Simulation summary

strontium copper selenide SrCu$_{2}$Se$_{2}$ (P$\bar{3}$m1, No. 164), (11$\bar{2}$0) slab, 10.3 Å film | HISS | calculated electronic band gap: 2.22 eV